*CH2CHCHCH2O → *CH2CHCCH2O + *H over Ru(10-15) | rev-vdW-DF2 (remark: this method missed its lab check) | ETS − EIS, with the adsorbed reactant as initial state 0.60 eV